{"formula": "B-Ta2O5", "sg": "C2/c", "case": "Ir substituting for Ta, 25% Ir", "xc": "PBEsol", "remark": "doubtful: the moment doesn't fit the electron count, so bands are partly filled on this k-mesh", "total magnetic moment per cell [Bohr magnetons]": 0.797, "largest atomic spin magnetic moment [Bohr magnetons]": 0.325}
{"formula": "Cd2HgTe3(100)", "sg": "Imm2", "case": "9.2 Å thick", "xc": "PBEsol", "E_surf [J/m²]": 0.23}
{"formula": "PdAl4Si(110)", "sg": "I41/amd", "case": "8.4 Å thick", "xc": "HSE06", "electron work function [eV]": 4.47}
{"formula": "Hf2ZnIn", "case": "slab cut parallel to the (110) plane, approximately 8 Å thick, with Al on the outermost In sites", "xc": "PBEsol", "nearest-neighbor distance averaged over all atoms [Å]": 2.834, "thickness d from the bottommost to the topmost atom [Å]": 6.273, "distance from a substituted site to the nearest host atom in the film [Å]": 2.910}
{"formula": "MgLa2Co2", "sg": "P4/mbm", "xc": "PET-OMat-S (machine-learned potential)", "bulk modulus B [GPa]": 49}
{"formula": "Cs2K2OsO4", "sg": "C2/m", "case": "(010) surface, 9.6 Å film", "xc": "r2SCAN+D3(BJ)", "remark": "doubtful: it includes the strain energy of another functional's geometry", "E_surf [J/m²]": 0.59}
{"formula": "Pt5Pd", "sg": "P4/mmm", "case": "V_Pt× center (site 3 of 3), 24 atoms per supercell", "xc": "GAM", "mean density of states in a window of roughly ±0.4 eV centred on EF [states/eV per atom]": 1.568}
{"formula": "Fe2W", "sg": "P63/mmc", "case": "Hf_W center, 25% Hf-doped", "xc": "PBEsol", "remark": "doubtful", "a [Å]": 4.658, "length of lattice vector c [Å]": 7.721, "mean dopant–neighbour distance over the 16 closest atoms [Å]": 2.792, "change in cell volume per atom [%]": 2.754}
{"formula": "NaMgSb", "sg": "P4/nmm", "case": "(100) surface, 11.5 Å film", "xc": "HSE06@PBE", "VBM depth below vacuum [eV]": 4.50}
{"formula": "Mo2CSi", "sg": "P-6m2", "case": "V_Si× center, vs. pure elements, 36 atoms/cell", "xc": "LDA", "remark": "doubtful: it includes the strain energy of another functional's geometry", "defect formation enthalpy ΔHf [eV]": 2.07}
{"formula": "Sc3RhCu2", "case": "(10-10) film, about 8 Å thick ({211} on the underlying cubic axes), with Ag for the outermost Cu", "xc": "r2SCAN", "mean density of states in a window of roughly ±0.2 eV centred on EF [states/eV per atom]": 0.761}
{"formula": "Ta2MoAlN2", "sg": "P4/nmm", "xc": "r2SCAN", "a [Å]": 3.070, "length of lattice vector c [Å]": 15.51}
{"formula": "Zn2MgCdS3Se", "sg": "Pm", "xc": "PBEsol", "average distance from Cd to its 4 nearest neighbors [Å]": 2.536, "average distance from Mg to its 4 nearest neighbors [Å]": 2.463}
{"formula": "Pb4O7Br", "sg": "P1", "case": "intermediate defect pair", "xc": "CHGNet 0.3.0 (machine-learned potential)", "energy of the pair relative to the two isolated defects [eV]": -0.386}
{"formula": "VTaNbC3", "sg": "I4mm", "case": "(110) surface, 6.5 Å film", "xc": "vdW-DF2", "mean density of states in a window of roughly ±0.2 eV centred on EF [states/eV per atom]": 0.551}
{"formula": "ThRuSi3", "sg": "I4mm", "case": "Ge substituting for Si (4-fold site), 1 in 15", "xc": "r2SCAN", "a [Å]": 4.240, "length of lattice vector c [Å]": 9.912, "mean dopant–neighbour distance over the 4 closest atoms [Å]": 2.539, "change in cell volume per atom [%]": 0.686}